We ran PBEsol+D3(BJ) on Ba2Mg3AlGe4 in P-4m2 and found that its electronic density of states near the Fermi level (within about 0.4 eV) is 0.203 states/eV per atom.
When a Cu_Co center (6-fold site) in Co2Al5 in P6_3/mmc (1-in-8 replacement) is calculated with HSE06, the electronic density of states near the Fermi level (within about 0.4 eV) is 0.223 states/eV per atom.
We ran MS0 on Ti5Ru7 in P-3m1 and found that its electronic density of states near the Fermi level (within about 0.4 eV) is 1.026 states/eV per atom.
We ran r²SCAN+D3(BJ)-ATM+SOC on a Si_Ga center in Y2IrGa3 in P6_3/mmc (1-in-18 replacement) and found that its electronic density of states near the Fermi level (within about 0.4 eV) is 0.517 states/eV per atom.
When Cr substituting for V in A15 V3Si in Pm-3n (4.17% Cr) is calculated with PBEsol (remark: doubtful: the cells may differ in a second way, such as a distortion that only some of them made, so their differences needn't come from the stated change), the electronic density of states near the Fermi level (within about 0.4 eV) is 1.220 states/eV per atom.
We ran HSE06 on a Pt_Nb center in A15 Nb3Au (1-in-24 replacement) and found that its electronic density of states near the Fermi level (within about 0.4 eV) is 0.788 states/eV per atom.
When Pb substituting for Si in CsCl-type RuSi in Pm-3m (1 in 16) is calculated with HSE06, the electronic density of states near the Fermi level (within about 0.4 eV) is 0.122 states/eV per atom.
When a neutral v_Rh center (next to 4 Mo and 8 Rh) in MoRh2 in Cmcm (periodic cell with 36 atoms) is calculated with OFR2, the electronic density of states near the Fermi level (within about 0.4 eV) is 0.822 states/eV per atom.
When Ti3TaC2N2 in R-3m is calculated with HSE06, the electronic density of states near the Fermi level (within about 0.4 eV) is 0.299 states/eV per atom.
We ran PBEsol on a neutral Cu_i center in LaY2Cu2Al7 in C2/m (periodic cell with 36 atoms) and found that its electronic density of states near the Fermi level (within about 0.4 eV) is 0.387 states/eV per atom.
We ran r2SCAN on a Ga_B center in YB6 in Pm-3m (1-in-24 replacement) and found that its electronic density of states near the Fermi level (within about 0.4 eV) is 0.123 states/eV per atom.
When a Sc_Nb center in NbS in P-3m1 (1-in-18 replacement) is calculated with r2SCAN, the electronic density of states near the Fermi level (within about 0.4 eV) is 0.555 states/eV per atom.
When a neutral Te vacancy in LaYSbTe in R3m (28-atom cell) is calculated with PBEsol, the electronic density of states near the Fermi level (within about 0.4 eV) is 0.482 states/eV per atom.
When MgLaPt4Al2 in R-3m is calculated with MS-B86bl, the electronic density of states near the Fermi level (within about 0.4 eV) is 0.365 states/eV per atom.
When a Co_Ni center (site 2 of 4) in Ni9Si2Sb in P4/mmm (5.56% Co substitution) is calculated with rVV10, the electronic density of states near the Fermi level (within about 0.4 eV) is 0.729 states/eV per atom.
We ran AM05 on a neutral v_Ag center (site 3 of 3) in Ag5Al in P4/mmm (periodic cell with 24 atoms) and found that its electronic density of states near the Fermi level (within about 0.4 eV) is 0.297 states/eV per atom.
When MnFePd3Ni3 in P4mm is calculated with LDA, the electronic density of states near the Fermi level (within about 0.4 eV) is 0.886 states/eV per atom, the spin polarization near the Fermi level is -18.84 % and the largest atomic spin magnetic moment is 3.503 μB.
We ran r²SCAN+SOC on Mg2Tl in P31m and found that its electronic density of states near the Fermi level (within about 0.4 eV) is 0.325 states/eV per atom.
We ran r2SCAN on CuSb in P2_1/m and found that its electronic density of states near the Fermi level (within about 0.4 eV) is 0.397 states/eV per atom.
We ran PBEsol on Zr2CoNi3Ge3 in Amm2 and found that its electronic density of states near the Fermi level (within about 0.4 eV) is 0.672 states/eV per atom.
When a Mn_Sc center in LaSc2In3 in P4/mmm (1-in-8 replacement) is calculated with r2SCAN, the electronic density of states near the Fermi level (within about 0.4 eV) is 0.639 states/eV per atom, the spin polarization near the Fermi level is 6.89 %, the total magnetic moment per cell is 5.52 μB and the largest atomic spin magnetic moment is 4.229 μB.
We ran PBEsol on a neutral v_Al center (site 2 of 3) in TiCo6Al5 in Cmmm (periodic cell with 36 atoms) and found that its electronic density of states near the Fermi level (within about 0.4 eV) is 0.489 states/eV per atom.
When a Sn_Ge center (6-fold site) in ZrRh6Ge4 in P-6m2 (8.33% Sn substitution) is calculated with r²SCAN-L, the electronic density of states near the Fermi level (within about 0.4 eV) is 0.490 states/eV per atom.
We ran PBEsol on a Fe_Pt center in fluorite-type PtSn2 (1-in-8 replacement) (remark: doubtful) and found that its electronic density of states near the Fermi level (within about 0.4 eV) is 0.367 states/eV per atom.
When MoIr3 in P6_3/mmc is calculated with WC, the electronic density of states near the Fermi level (within about 0.4 eV) is 0.627 states/eV per atom.
When MgTaN2 in I4_1/amd is calculated with MS-B86bl, the electronic density of states near the Fermi level (within about 0.4 eV) is 0.194 states/eV per atom.
We ran r²SCAN+SOC on Ba4Sr8Mg3In in I4mm and found that its electronic density of states near the Fermi level (within about 0.4 eV) is 1.052 states/eV per atom.
When YRuPbSi in P2_1/m is calculated with PBEsol, the electronic density of states near the Fermi level (within about 0.4 eV) is 0.375 states/eV per atom.
When a Sn_Al center in Nb2AlC MAX phase (12.5% Sn substitution) is calculated with r2SCAN, the electronic density of states near the Fermi level (within about 0.4 eV) is 0.351 states/eV per atom.
We ran PBEsol on a neutral La interstitial in La3SeS2 in P-3m1 (24-atom cell) and found that its electronic density of states near the Fermi level (within about 0.4 eV) is 0.527 states/eV per atom.
When a neutral v_Ni center (site 2 of 3) in PdNi3Se6 in R3 (periodic cell with 30 atoms) is calculated with LDA, the electronic density of states near the Fermi level (within about 0.4 eV) is 0.609 states/eV per atom.
When Ni6AuCu2Sn3 in I4/mmm is calculated with LDA, the electronic density of states near the Fermi level (within about 0.4 eV) is 0.559 states/eV per atom.